## GaP(110), otherwise clean, reaction CH3* → CH2* + H* (decomposition of an adsorbed fragment; the group's H moves to a surface P atom that is three or more bonds from its site, and its C atom bonds to a surface Ga atom that is two bonds from its site) at two bonded surface atoms (Ga-CH3 and P-H), cell area 1.25 nm²
r2SCAN+rVV10 results
H-P distance at the transition state (a bond that the reaction forms): 1.55 Å
C-Ga distance at the transition state (a bond that the reaction forms): 2.80 Å
C-H distance at the transition state (a bond that the reaction breaks): 1.80 Å
lower bound on the transition state's imaginary frequency: 665 cm-1